Calculated properties

Compound & Symmetry & Functional & V/N [Å^3/atom] \\
\hline
GeHfO3 & No. 99 & PET-OMAD-S (machine-learned potential) & 13.4 \\